First-principles data

| Compound | Space group | Method | Undoped electrical conductivity over relaxation time along the a axis at 600 K [×10¹⁸ per Ω m s] | Undoped electrical conductivity over relaxation time along the a axis at 900 K [×10¹⁸ per Ω m s] | Intrinsic σ/τ along c at 600 K [×10¹⁸ per Ω m s] | Intrinsic σ/τ along c at 900 K [×10¹⁸ per Ω m s] |
|---|---|---|---|---|---|---|
| As2Se2S | R-3m | HSE06+SOC | 0.0025 | 0.078 | 0.00096 | 0.029 |